DFT results

r2SCAN+rVV10 run on one platinum atom on an unsupported 1T-HfSe2 monolayer with two selenium vacancies, one on each side, at the closest possible distance, where it lands (remark: this method missed its lab check) finished: distance from the sheet's mid-plane = 1.41 Å
r2SCAN+rVV10 run on lone Ru adatom on a suspended 1H-MoS2 sheet, one layer thick, strained 6% in biaxial tension, with two nearest S vacancies on opposite surfaces, at the transition state for passing through finished: distance from the sheet's mid-plane = 0.00 Å, net atomic charge of Ru from Bader analysis = -0.38 e, atomic moment of ruthenium by Hirshfeld analysis = 0.98 μB, total spin moment of the cell = 0 μB, minimum Ru–Mo separation = 2.34 Å, distortion energy of the sheet = 0.55 eV
r2SCAN+rVV10 run on single indium adatom on suspended monolayer WSe2 (1H polytype) without defects, at the transition state for passing through finished: distance from the sheet's mid-plane = 1.15 Å, net atomic charge of In from Bader analysis = 0.75 e, atomic moment of indium by Hirshfeld analysis = 0.08 μB, total spin moment of the cell = 1 μB, minimum In–Se separation = 2.39 Å, minimum In–W separation = 2.61 Å
r2SCAN+rVV10 run on single lead atom on free-standing graphene with a V6 hexavacancy (one ring), where it lands (remark: this method missed its lab check) finished: distance from the sheet's mid-plane = 0.42 Å
r2SCAN+rVV10 run on one molybdenum atom on an unsupported, defect-free monolayer of 1T-HfSe2, at the transition state for passing through finished: distance from the sheet's mid-plane = 0.32 Å, net atomic charge of Mo from Bader analysis = 0.27 e, atomic moment of molybdenum by Hirshfeld analysis = 0.00 μB, total spin moment of the cell = 0 μB, minimum Mo–Se separation = 2.49 Å, minimum Mo–Hf separation = 2.51 Å
r2SCAN+rVV10 run on one Cd atom on free-standing graphene with a six-atom hole (one ring) whose 6 rim atoms are replaced by O, at the transition state for passing through finished: distance from the sheet's mid-plane = 0.00 Å, net atomic charge of Cd from Bader analysis = 0.17 e, atomic moment of cadmium by Hirshfeld analysis = 0.00 μB, total spin moment of the cell = 0 μB, minimum Cd–O separation = 2.84 Å, distortion energy of the sheet = 0.02 eV
r2SCAN+rVV10 run on one Zr atom on free-standing pristine graphene, where it lands (remark: this method missed its lab check) finished: distance from the sheet's mid-plane = 2.01 Å
r2SCAN+rVV10 run on one tungsten atom on an unsupported, defect-free monolayer of 1T-TiS2, at the transition state for passing through finished: distance from the sheet's mid-plane = 0.73 Å, net atomic charge of W from Bader analysis = 1.19 e, atomic moment of tungsten by Hirshfeld analysis = 0.03 μB, total spin moment of the cell = 1.98 μB, minimum W–S separation = 2.19 Å, minimum W–Ti separation = 2.62 Å